the reaction MoCl4* + H* → MoCl3* + HCl* on Mo(321) by r2SCAN+rVV10//rev-vdW-DF2 (remark: the same calculation in rev-vdW-DF2 missed its lab check; probably too high; only an estimate, as no saddle converged; a reactant or product has no intact minimum) → activation barrier with respect to the separately adsorbed reactants 3.14 eV
surface reaction CH3CH(ads) + O(ads) → CH2CH(ads) + OH(ads) on Ru(0001) by rev-vdW-DF2 (remark: this method missed its lab check) → activation barrier with respect to the separately adsorbed reactants 1.37 eV